Simulation summary

Q: What does DFT-PBEsol give for the (110) surface of Y4TaN5 (I4) (15.8 Å film)?
A: The density of states within about 0.2 eV of the Fermi energy is 0.348 states/eV per atom.

Task: estimate the DFT-HSE06 result for the (100) facet of PdTa8 (I4/mmm, no. 139) (9.6 Å slab).
Answer: density of states within about 0.2 eV of the Fermi energy 0.687 states/eV per atom

Q: What does DFT-HSE06 give for the (0001) facet of Ga2Mn2Si (P-3m1, no. 164) (10.0 Å slab)?
A: The density of states within about 0.2 eV of the Fermi energy is 0.388 states/eV per atom, the degree of spin polarisation around E_F is -18.73 % and the maximum site-projected spin moment is 3.901 Bohr magnetons.

Q: What does BEEF-vdW give for a (001) film of La3RhSe2 (around 9 Å in thickness, indices relative to the ordered structure's axes)?
A: The density of states within about 0.2 eV of the Fermi energy is 1.068 states/eV per atom.